Simulation summary

Compound	Case	Method	Calculated largest spacing between adjacent energy levels near the Fermi level [eV]	Calculated HOMO-LUMO gap [eV]	Total spin magnetic moment of the cell [Bohr magnetons]	Highest spin magnetic moment among all atomic sites [Bohr magnetons]
SnGeBi4Se8	Pb_Bi (site 3 of 4) in a sheet, doped with 12.5% lead	HSE03	0.285	0.000	1	0.129